First-principles data

Q: What does r²SCAN give for tetragonal InZr2ScN (space group P4/mmm)?
A: The electrons per atom (filled shells, In 5p) is 2.6, the band centre from the Fermi level (filled shells, In 5p) is -2.60 eV, the electrons per atom (filled shells, N 2p) is 4.1 and the band centre from the Fermi level (filled shells, N 2p) is -5.05 eV.

Q: What does r²SCAN give for Sc5Rh2 (space group Ibam)?
A: The electrons per atom (filled shells, Sc 3d) is 1.8, the band centre from the Fermi level (filled shells, Sc 3d) is -1.64 eV, the electrons per atom (filled shells, Rh 4d) is 8.4 and the band centre from the Fermi level (filled shells, Rh 4d) is -2.78 eV.

Q: What does r²SCAN give for orthorhombic Pt2EuLaGe4 (space group Amm2)?
A: The electrons per atom (filled shells, Ge 4p) is 2.7 and the band centre from the Fermi level (filled shells, Ge 4p) is -3.37 eV.

Task: estimate the r²SCAN result for monoclinic AgTaP2O8 (space group C2/m).
Answer: electrons per atom (filled shells, O 2p) 5.0 and band centre from the valence band top (filled shells, O 2p) -4.25 eV

Task: estimate the r²SCAN result for Cs2C3HO3N3·2H2O (space group Imm2).
Answer: electrons per atom (filled shells, N 2p) 3.9, band centre from the valence band top (filled shells, N 2p) -3.65 eV, electrons per atom (filled shells, H 1s) 0.4 and band centre from the valence band top (filled shells, H 1s) -6.83 eV

Task: estimate the r2SCAN+rVV10 result for Ag2PbZrCl8 (space group P-1).
Answer: electrons per atom (filled shells, Ag 4d) 9.9, band centre from the valence band top (filled shells, Ag 4d) -1.82 eV, electrons per atom (filled shells, Pb 6s) 2.0, band centre from the valence band top (filled shells, Pb 6s) -6.78 eV, electrons per atom (filled shells, Pb 6p) 1.2 and electrons per atom (filled shells, Zr 4d) 2.4

Q: What does r2SCAN+rVV10 give for trigonal SnCs3Ge2Br9 (space group P-3m1)?
A: The electrons per atom (filled shells, Cs 5p) is 6.0, the band centre from the valence band top (filled shells, Cs 5p) is -9.12 eV, the electrons per atom (filled shells, Sn 5s) is 1.9, the band centre from the valence band top (filled shells, Sn 5s) is -6.45 eV, the electrons per atom (filled shells, Sn 5p) is 1.6 and the electrons per atom (filled shells, Ge 4s) is 1.9.

Q: What does r²SCAN give for Pt9ZnGa2 (space group P4/mmm)?
A: The electrons per atom (filled shells, Pt 5d) is 9.0, the band centre from the Fermi level (filled shells, Pt 5d) is -3.40 eV, the electrons per atom (filled shells, Zn 3d) is 10, the band centre from the Fermi level (filled shells, Zn 3d) is -7.02 eV, the electrons per atom (filled shells, Ga 4s) is 1.3 and the band centre from the Fermi level (filled shells, Ga 4s) is -6.76 eV.